First-principles data

rev-vdW-DF2 predicts that the band of the Si-H stretch of SiH bonded to Ge and two Si (one mode per cell) at the reacting site before the step H* + Cl* → HCl(g) (at the two atoms of one dimer (Si-H and Ge-Cl)) on otherwise pristine 2×1-reconstructed silicon (001) surface (2.4 nm² per periodic cell) has a mean length of the stretching bonds of 1.501 Å.
rev-vdW-DF2 predicts that the band of the O-H stretch of OH bonded to Hf (the highest in wavenumber of 3 such; one mode per cell) at the reacting site before the step Hf-O-H* + HfCl4 → Hf-O-HfCl3* + HCl (earlier: HfCl4 binds at O-H and loses Cl as HCl, then H2O replaces the grafted group's Cl with OH, releasing HCl (three times)) on α-cristobalite SiO2(101) with 4.9 single silanols per nm² (1.6 nm² cell) has a mean length of the stretching bonds of 0.964 Å.
r2SCAN+rVV10 predicts that the band of the N-H stretch of NH bonded to two Si (6 modes per cell) on (10-10) face of beta-Si3N4 carrying 4.5 NH2 sites and 4.5 NH sites per nm² (1.3 nm² per periodic cell) has a mean length of the stretching bonds of 1.013 Å and a Cartesian force constant between the bond's two atoms (along the bond) of 41.0 eV/Å².
rev-vdW-DF2 predicts that the band of the N-C stretch of CH3 bonded to N (mixed with the C-C stretch of CH3 bonded to C; skeletal bend at Hf bonded to Ge and three N; the lower in wavenumber of 2 such; 3 modes per cell) at the reacting site after the step Ge-H* + Hf(NEtMe)4 → Ge-Hf(NEtMe)3* + HNEtMe on dimerized Ge(100) slab (2×1 reconstruction, one terminal H per dimer atom) (1.3 nm² per periodic cell) (remark: the product may have lower forms) has a mean length of the stretching bonds of 1.458 Å.
r2SCAN+rVV10 gives the band of the C-C stretch of CH bonded to two C and Ru (mixed with the bend of CH bonded to two C and Ru; the highest in wavenumber of 4 such; 2 modes per cell) at the reacting site after the step aniline → NHPh* + H* (aniline dissociates at a bond to H) on adsorbate-free Ru(0001) (1.0 nm² per periodic cell) (remark: the product may have lower forms) a mean length of the stretching bonds of 1.440 Å, a Cartesian force constant between the bond's two atoms (along the bond) of 25.3 eV/Å² and a share of the named motion in the band of 49 %.
GGA-PBEsol predicts that the band of the O-H stretch of hydrogen-bonded OH bonded to two Al (the higher in wavenumber of 2 such; one mode per cell) at the reacting site after the step O-H* + Hf(MeCp)2Me(OMe) → O-Hf(MeCp)2(OMe)* + CH4 on hydroxylated α-Al2O3(0001), with 15.3 bridging OH per nm² (1.4 nm² cell) (remark: the product may have lower forms) has a mean length of the stretching bonds of 0.979 Å.
GGA-PBEsol predicts that the band of the O-H stretch of weakly hydrogen-bonded OH bonded to Hf (the higher in wavenumber of 2 such; one mode per cell) at the reacting site after the step O-H* + HfI4 → O-HfI3* + HI on hydroxylated monoclinic HfO2(-111), with 2.3 terminal OH and 2.3 bridging OH per nm² (1.3 nm² cell) (remark: the product may have lower forms) has a mean length of the stretching bonds of 0.975 Å.
rev-vdW-DF2 gives the band of the N-H stretch of NH bonded to Al and N (one mode per cell) at the reacting site after the step N2H4(g) → N2H3* + H* (at two bonded surface atoms (bare Al and bare N)) on clean AlN(10-10) (1.2 nm² per periodic cell) (remark: the product may have lower forms) a mean length of the stretching bonds of 1.023 Å.